When a free-standing 2D crystal of Cd2SSe is calculated with DFT (PBEsol) (remark: doubtful), the mean in-plane stiffness (2D Young's modulus) is 64.55 N/m.
We ran WC on a sheet of BN and found that its mean in-plane stiffness (2D Young's modulus) is 274.5 N/m.